First-principles data

At the DFT-HSE06 level, an adatom of S on free-standing monolayer GaS (remark: the defect holds the carrier little better than the perfect sheet does; such values missed their lab check) shows a (+/2+) CTL above the VBM of -0.24 eV, a (+/2+) CTL below the CBM of 3.48 eV and an absolute (+2/+1) transition level (vacuum level = 0) of -7.02 eV.